First-principles data

optB88-vdW//rev-vdW-DF2 run on atomic silicon adsorbed as a layer on Ni(111), surface cell area 0.85 nm² (remark: not checked against measurements; lies above a mixture of thinner and denser layers in rev-vdW-DF2) finished: average formation energy per adsorbed species at 4.7 per square nanometre, relative to SiH₄ and H₂ in the gas phase = -0.80 eV, average formation energy per adsorbed species at 7.1 per square nanometre, relative to SiH₄ and H₂ in the gas phase = -0.80 eV, average formation energy per adsorbed species at 9.4 per square nanometre, relative to SiH₄ and H₂ in the gas phase = -0.82 eV
optB88-vdW//rev-vdW-DF2 run on OH adsorbate layer on the Si termination of hexagonal MoSi₂(101̄1), surface cell area 1.07 nm² (remark: not checked against measurements; the surface itself rearranges) finished: average formation energy per adsorbed species at 3.7 per square nanometre, relative to H₂O and H₂ in the gas phase = -1.20 eV, average formation energy per adsorbed species at 7.5 per square nanometre, relative to H₂O and H₂ in the gas phase = -1.13 eV, average formation energy per adsorbed species at 11.2 per square nanometre, relative to H₂O and H₂ in the gas phase = -1.14 eV, average formation energy per adsorbed species at 13.1 per square nanometre, relative to H₂O and H₂ in the gas phase = -1.11 eV, average formation energy per adsorbed species at 15.0 per square nanometre, relative to H₂O and H₂ in the gas phase = -1.08 eV
r2SCAN+rVV10//rev-vdW-DF2 run on CHC adsorbed on Rh(211), surface cell area 1.07 nm² (remark: the slab's lower magnetic state isn't used) finished: average formation energy per adsorbed species at 0.9 per square nanometre, relative to CH₄ and H₂ in the gas phase = 1.59 eV, average formation energy per adsorbed species at 2.8 per square nanometre, relative to CH₄ and H₂ in the gas phase = 1.65 eV, average formation energy per adsorbed species at 3.7 per square nanometre, relative to CH₄ and H₂ in the gas phase = 1.85 eV, average formation energy per adsorbed species at 4.7 per square nanometre, relative to CH₄ and H₂ in the gas phase = 2.06 eV, average formation energy per adsorbed species at 5.6 per square nanometre, relative to CH₄ and H₂ in the gas phase = 2.20 eV, average formation energy per adsorbed species at 6.6 per square nanometre, relative to CH₄ and H₂ in the gas phase = 2.37 eV
rev-vdW-DF2 run on cyclopentadienyl (Cp) adlayer on Ir(211), surface cell area 1.09 nm² (remark: not checked against measurements) finished: average formation energy per adsorbed species at 0.9 per square nanometre, relative to CH₄ and H₂ in the gas phase = 3.14 eV, average formation energy per adsorbed species at 1.8 per square nanometre, relative to CH₄ and H₂ in the gas phase = 3.26 eV, average formation energy per adsorbed species at 2.7 per square nanometre, relative to CH₄ and H₂ in the gas phase = 3.52 eV, average formation energy per adsorbed species at 3.7 per square nanometre, relative to CH₄ and H₂ in the gas phase = 4.10 eV
r2SCAN+rVV10//rev-vdW-DF2 run on Si-terminated NbSi₂(101̄2) with an adlayer of F atoms, surface cell area 1.53 nm² (remark: not checked against measurements) finished: ΔE_f per adsorbate at 0.7 nm^-2 vs. F₂(g), mean = -4.22 eV, ΔE_f per adsorbate at 2.0 nm^-2 vs. F₂(g), mean = -4.24 eV
r2SCAN+rVV10//rev-vdW-DF2 run on surface-bound CHC on the Al-terminated (001) plane of theta-phase CuAl₂, surface cell area 1.46 nm² (remark: not checked against measurements; the surface itself rearranges) finished: average formation energy per adsorbed species at 2.7 per square nanometre, relative to CH₄ and H₂ in the gas phase = 3.59 eV, average formation energy per adsorbed species at 6.2 per square nanometre, relative to CH₄ and H₂ in the gas phase = 3.60 eV, average formation energy per adsorbed species at 10.9 per square nanometre, relative to CH₄ and H₂ in the gas phase = 4.04 eV
optB88-vdW//rev-vdW-DF2 run on HCOO adsorbed on W(110), surface cell area 1.14 nm² (remark: lies above a mixture of thinner and denser layers in rev-vdW-DF2) finished: average formation energy per adsorbate at a coverage of 2.6 nm⁻², relative to gas-phase H₂O, CH₄ and H₂ = -0.28 eV, average formation energy per adsorbate at a coverage of 3.5 nm⁻², relative to gas-phase H₂O, CH₄ and H₂ = -0.29 eV, average formation energy per adsorbate at a coverage of 5.3 nm⁻², relative to gas-phase H₂O, CH₄ and H₂ = -0.35 eV
rev-vdW-DF2 run on an adlayer of atomic Mo on Mo(321), 1.11 nm² cell (remark: not checked against measurements; lies above a mixture of thinner and denser layers in rev-vdW-DF2) finished: average formation energy per adsorbed species at 3.6 per square nanometre, referred to solid molybdenum = 0.10 eV, average formation energy per adsorbed species at 7.2 per square nanometre, referred to solid molybdenum = 0.04 eV, average formation energy per adsorbed species at 9.0 per square nanometre, referred to solid molybdenum = 0.04 eV, average formation energy per adsorbed species at 12.6 per square nanometre, referred to solid molybdenum = 0.02 eV
optB88-vdW//rev-vdW-DF2 run on an adlayer of atomic N on Al-terminated γ-TiAl(110), 1.37 nm² cell (remark: not checked against measurements; the surface itself rearranges; lies above a mixture of thinner and denser layers in rev-vdW-DF2; may be far too high, as forms that rebuild the surface were set aside) finished: ΔE_f per adsorbate at 11.0 nm^-2 vs. N₂(g), mean = -1.83 eV, ΔE_f per adsorbate at 11.7 nm^-2 vs. N₂(g), mean = -1.84 eV, ΔE_f per adsorbate at 13.9 nm^-2 vs. N₂(g), mean = -1.86 eV
optB88-vdW//rev-vdW-DF2 run on adlayer of SiCl on Si-terminated IrSi(011) (axes b < a < c), surface cell area 1.57 nm² (remark: not checked against measurements) finished: average formation energy per adsorbate at a coverage of 7.6 nm⁻², relative to gas-phase SiH₄, HCl and H₂ = -1.63 eV, average formation energy per adsorbate at a coverage of 10.2 nm⁻², relative to gas-phase SiH₄, HCl and H₂ = -1.38 eV
rev-vdW-DF2 run on atomic hydrogen adsorbed as a layer on Al/Ru-terminated RuAl(110), surface cell area 1.01 nm² (remark: not checked against measurements) finished: ΔE_f per adsorbate at 1.0 nm^-2 vs. H₂(g), mean = -0.65 eV, ΔE_f per adsorbate at 3.9 nm^-2 vs. H₂(g), mean = -0.69 eV, ΔE_f per adsorbate at 7.9 nm^-2 vs. H₂(g), mean = -0.71 eV, ΔE_f per adsorbate at 9.9 nm^-2 vs. H₂(g), mean = -0.64 eV, ΔE_f per adsorbate at 11.8 nm^-2 vs. H₂(g), mean = -0.59 eV, ΔE_f per adsorbate at 13.8 nm^-2 vs. H₂(g), mean = -0.56 eV
rev-vdW-DF2 run on Al-terminated Al₃Ta(110) with an adlayer of N atoms, surface cell area 1.4 nm² (remark: not checked against measurements; the surface itself rearranges; at best metastable in rev-vdW-DF2; may be far too high, as forms that rebuild the surface were set aside) finished: ΔE_f per adsorbate at 11.5 nm^-2 vs. N₂(g), mean = -0.98 eV, ΔE_f per adsorbate at 12.2 nm^-2 vs. N₂(g), mean = -0.87 eV
rev-vdW-DF2 run on NH₂(ads) on CoSi₂(110), mixed Co–Si termination, surface cell area 1.21 nm² (remark: not checked against measurements) finished: average formation energy per adsorbed species at 0.8 per square nanometre, relative to NH₃ and H₂ in the gas phase = -1.04 eV, average formation energy per adsorbed species at 3.3 per square nanometre, relative to NH₃ and H₂ in the gas phase = -0.94 eV, average formation energy per adsorbed species at 4.9 per square nanometre, relative to NH₃ and H₂ in the gas phase = -0.90 eV, average formation energy per adsorbed species at 6.6 per square nanometre, relative to NH₃ and H₂ in the gas phase = -0.76 eV, average formation energy per adsorbed species at 8.2 per square nanometre, relative to NH₃ and H₂ in the gas phase = -0.65 eV, average formation energy per adsorbed species at 9.9 per square nanometre, relative to NH₃ and H₂ in the gas phase = -0.55 eV
RPBE//rev-vdW-DF2 run on adsorbed N atoms on the Si-terminated RhSi(011) facet, MnP prototype, axis order b < a < c, surface cell area 1.58 nm² (remark: not checked against measurements; the surface itself rearranges; at best metastable in rev-vdW-DF2; lies above a mixture of thinner and denser layers in rev-vdW-DF2; the program warned about an electronic state) finished: ΔE_f per adsorbate at 13.3 nm^-2 vs. N₂(g), mean = 1.15 eV
optB88-vdW//rev-vdW-DF2 run on SiCl adsorbed on Ni-terminated δ-Ni₂Si(100) (axes b < a < c), surface cell area 1.05 nm² (remark: not checked against measurements; lies above a mixture of thinner and denser layers in rev-vdW-DF2) finished: average formation energy per adsorbate at a coverage of 2.9 nm⁻², relative to gas-phase SiH₄, HCl and H₂ = -1.80 eV, average formation energy per adsorbate at a coverage of 3.8 nm⁻², relative to gas-phase SiH₄, HCl and H₂ = -1.80 eV
rev-vdW-DF2 run on H adatoms on the mixed Ru–Si-terminated (110) surface of CsCl-type RuSi, surface cell area 0.97 nm² (remark: not checked against measurements; the surface itself rearranges) finished: ΔE_f per adsorbate at 20.6 nm^-2 vs. H₂(g), mean = -0.03 eV, ΔE_f per adsorbate at 23.7 nm^-2 vs. H₂(g), mean = 0.02 eV
optB88-vdW//rev-vdW-DF2 run on N/TiSi(210) (atomic adlayer, Si-terminated substrate, b < c < a), surface cell area 0.97 nm² (remark: not checked against measurements; the surface itself rearranges) finished: ΔE_f per adsorbate at 10.3 nm^-2 vs. N₂(g), mean = -1.07 eV
rev-vdW-DF2 run on Si/Ti-terminated Ti₅Si₃(0001) with additional Si adatoms on top, surface cell area 1.44 nm² (remark: not checked against measurements; lies above a mixture of thinner and denser layers in rev-vdW-DF2; the program warned about an electronic state) finished: average formation energy per adsorbed species at 8.3 per square nanometre, relative to SiH₄ and H₂ in the gas phase = -0.34 eV, average formation energy per adsorbed species at 10.4 per square nanometre, relative to SiH₄ and H₂ in the gas phase = -0.33 eV, average formation energy per adsorbed species at 12.5 per square nanometre, relative to SiH₄ and H₂ in the gas phase = -0.32 eV
rev-vdW-DF2 run on NH₂(ads) on RhAl(110), mixed Al–Rh termination, surface cell area 1.01 nm² (remark: not checked against measurements) finished: average formation energy per adsorbed species at 1.0 per square nanometre, relative to NH₃ and H₂ in the gas phase = -0.51 eV, average formation energy per adsorbed species at 4.0 per square nanometre, relative to NH₃ and H₂ in the gas phase = -0.48 eV, average formation energy per adsorbed species at 5.9 per square nanometre, relative to NH₃ and H₂ in the gas phase = -0.46 eV, average formation energy per adsorbed species at 7.9 per square nanometre, relative to NH₃ and H₂ in the gas phase = -0.43 eV, average formation energy per adsorbed species at 8.9 per square nanometre, relative to NH₃ and H₂ in the gas phase = -0.30 eV, average formation energy per adsorbed species at 9.9 per square nanometre, relative to NH₃ and H₂ in the gas phase = -0.19 eV
optB88-vdW//rev-vdW-DF2 run on an adlayer of OH on Si-terminated tetragonal WSi2(112), 1.24 nm² cell (remark: not checked against measurements; the surface itself rearranges; at best metastable in rev-vdW-DF2; lies above a mixture of thinner and denser layers in rev-vdW-DF2) finished: average formation energy per adsorbed species at 12.9 per square nanometre, relative to H₂O and H₂ in the gas phase = -1.10 eV
RPBE//rev-vdW-DF2 run on an adlayer of atomic Mo on Mo/N-terminated β-Mo2N(001), 1.08 nm² cell (remark: not checked against measurements; lies above a mixture of thinner and denser layers in rev-vdW-DF2) finished: average formation energy per adsorbed species at 3.7 per square nanometre, referred to solid molybdenum = 1.36 eV, average formation energy per adsorbed species at 5.6 per square nanometre, referred to solid molybdenum = 1.16 eV, average formation energy per adsorbed species at 13.0 per square nanometre, referred to solid molybdenum = 0.87 eV, average formation energy per adsorbed species at 16.7 per square nanometre, referred to solid molybdenum = 0.63 eV
r2SCAN+rVV10//rev-vdW-DF2 run on CN-covered Si-terminated NiSi₂(111), surface cell area 1.15 nm² (remark: not checked against measurements; the surface itself rearranges; at best metastable in rev-vdW-DF2; lies above a mixture of thinner and denser layers in rev-vdW-DF2) finished: average formation energy per adsorbate at a coverage of 9.5 nm⁻², relative to gas-phase CH₄, NH₃ and H₂ = 3.25 eV
r2SCAN+rVV10//rev-vdW-DF2 run on adlayer of Cp on Ni/Si-terminated NiSi(010) (axes b < a < c), surface cell area 1.16 nm² (remark: not checked against measurements) finished: average formation energy per adsorbed species at 0.9 per square nanometre, relative to CH₄ and H₂ in the gas phase = 4.59 eV, average formation energy per adsorbed species at 1.7 per square nanometre, relative to CH₄ and H₂ in the gas phase = 4.84 eV, average formation energy per adsorbed species at 2.6 per square nanometre, relative to CH₄ and H₂ in the gas phase = 4.98 eV, average formation energy per adsorbed species at 3.5 per square nanometre, relative to CH₄ and H₂ in the gas phase = 5.22 eV
rev-vdW-DF2 run on atomic F adlayer on Si-terminated C54-TiSi₂(111), surface cell area 1.36 nm² (remark: not checked against measurements; the surface itself rearranges; at best metastable in rev-vdW-DF2; may be far too high, as forms that rebuild the surface were set aside) finished: ΔE_f per adsorbate at 19.8 nm^-2 vs. F₂(g), mean = -3.68 eV
optB88-vdW//rev-vdW-DF2 run on OH-covered Si-terminated TaSi₂(101̄2), surface cell area 1.53 nm² (remark: not checked against measurements) finished: average formation energy per adsorbed species at 0.7 per square nanometre, relative to H₂O and H₂ in the gas phase = -1.21 eV, average formation energy per adsorbed species at 2.0 per square nanometre, relative to H₂O and H₂ in the gas phase = -1.20 eV
rev-vdW-DF2 run on an adlayer of SiH on Sc/Si-terminated ScSi(010) (axes c < a < b), 1.16 nm² cell (remark: not checked against measurements; lies above a mixture of thinner and denser layers in rev-vdW-DF2) finished: average formation energy per adsorbed species at 5.2 per square nanometre, relative to SiH₄ and H₂ in the gas phase = -0.44 eV
r2SCAN+rVV10//rev-vdW-DF2 run on an adlayer of EtCp on Al/Ni-terminated NiAl(110), 1.64 nm² cell (remark: not checked against measurements; lies above a mixture of thinner and denser layers in rev-vdW-DF2) finished: average formation energy per adsorbed species at 3.0 per square nanometre, relative to CH₄ and H₂ in the gas phase = 7.53 eV
rev-vdW-DF2 run on CH₃C(ads) on CoAl(110), mixed Al–Co termination, surface cell area 0.91 nm² (remark: not checked against measurements; a forced packing, past saturation) finished: average formation energy per adsorbed species at 9.9 per square nanometre, relative to CH₄ and H₂ in the gas phase = 2.11 eV
optB88-vdW//rev-vdW-DF2 run on C₂H₅ adsorbed on Pt(111), surface cell area 1.29 nm² (remark: a forced packing, past saturation) finished: average formation energy per adsorbed species at 10.1 per square nanometre, relative to CH₄ and H₂ in the gas phase = 2.09 eV
RPBE//rev-vdW-DF2 run on CH-covered Al-terminated Al₃Ti(110), surface cell area 1.4 nm² (remark: not checked against measurements; the surface itself rearranges; at best metastable in rev-vdW-DF2; may be far too high, as forms that rebuild the surface were set aside) finished: average formation energy per adsorbed species at 9.3 per square nanometre, relative to CH₄ and H₂ in the gas phase = 1.99 eV
rev-vdW-DF2 run on C₂H₅ adsorbed on Ru(0001), surface cell area 1.02 nm² (remark: at best metastable in rev-vdW-DF2; a forced packing, past saturation) finished: average formation energy per adsorbed species at 9.8 per square nanometre, relative to CH₄ and H₂ in the gas phase = 1.87 eV, average formation energy per adsorbed species at 10.8 per square nanometre, relative to CH₄ and H₂ in the gas phase = 2.30 eV
rev-vdW-DF2 run on an adlayer of CHC on Al/Sc-terminated Al3Sc(111), 1.16 nm² cell (remark: not checked against measurements; the surface itself rearranges; at best metastable in rev-vdW-DF2; lies above a mixture of thinner and denser layers in rev-vdW-DF2; may be far too high, as forms that rebuild the surface were set aside) finished: average formation energy per adsorbed species at 7.7 per square nanometre, relative to CH₄ and H₂ in the gas phase = 3.39 eV